Simulation summary

With r2SCAN, we obtain for NaNi6O12 (sodium nickel oxide) (P-31m, #162) a density of 4.39 g/cc, an energy above the lowest-energy combination of other phases of 24 meV atom⁻¹, a cohesive energy per atom of 4.34 eV per atom and a DOS at EF of 0.39 per eV per atom.